Calculated properties

Experiment gives Na2S (Fm-3m) a density of 1.86 g/cm³ (printed as specific gravity) and a cohesive energy of 2.94 eV per atom (heats of formation). With r²SCAN, we obtain for disodium sulfide (Na₂S) [No. 62] a density of 2.04 g/cm³, an energy above competing phases of 35 meV/atom and a cohesive energy of 2.94 eV/atom.

Calculations on FeCuCl₄ [No. 112] with r2SCAN+rVV10 yield a density of 3.10 g/cm³, an energy above competing phases of -32 meV/atom and a cohesive energy of 3.40 eV/atom.

Calculations on TbAu2In [Fm-3m] with r²SCAN yield a density of 13.20 g/cm³ and a states at Fermi level of 0.38 per eV per atom.

Calculations on CuGd₂RbSe₄ [No. 63] with r²SCAN yield a density of 6.01 g/cm³, an energy above competing phases of -32 meV/atom and a cohesive energy of 4.59 eV/atom.

As measured, As2O3 (amorphous) has a density of 3.74 g/cm³ (298 K). As measured, As2O3 (phase not stated) has a cohesive energy of 4.16 eV per atom (heats of formation). With GGA-PBE, we obtain for diarsenic trioxide (As₂O₃) [No. 14] a density of 3.30 g/cm³, an energy above competing phases of -116 meV/atom and a cohesive energy of 4.26 eV/atom.

Experiment gives Pb3(PO4)2 (low-temperature monoclinic, C2/c) a density of 7.38 g/cm³ (single crystal, directly measured density). Calculations on lead orthophosphate (Pb₃(PO₄)₂) [No. 8] with GGA-PBE yield a density of 7.03 g/cm³, an energy above competing phases of 31 meV/atom and a cohesive energy of 4.99 eV/atom.

With r2SCAN+U+rVV10, we obtain for MnGa2Cl8 [C2/m] a density of 2.78 g/cm³.

With r²SCAN, we obtain for AuCu₃Lu₄O₁₂ [No. 6] a density of 8.93 g/cm³, an energy above competing phases of 35 meV/atom and a cohesive energy of 5.52 eV/atom.

Calculations on potassium hexachlorotantalate(V) (KTaCl₆) [No. 85] with r2SCAN+rVV10 yield a density of 3.13 g/cm³, an energy above competing phases of 14 meV/atom and a cohesive energy of 3.99 eV/atom.

Calculations on Ni(OH)4 [Aea2] with r2SCAN+U+rVV10 yield a density of 3.58 g/cm³ and an energy above competing phases of 136 meV/atom.

With r²SCAN, we obtain for Cu₃LiSi [No. 225] a density of 6.00 g/cm³, an energy above competing phases of 50 meV/atom, a cohesive energy of 3.72 eV/atom and a states at Fermi level of 0.28 per eV per atom.

When LiBF4 (P3121) is measured, the density is 1.967 g/cm³. Calculations on lithium borofluoride (LiBF₄) [No. 215] with GGA-PBE yield a density of 2.48 g/cm³, an energy above competing phases of 86 meV/atom and a cohesive energy of 4.97 eV/atom.